Simulation summary

At the HSE06+D3(BJ) level, a two-dimensional (2D) nanosheet of MoS₃SeV (space group Cm) (1 layer) shows a calculated band gap of 0.0 eV.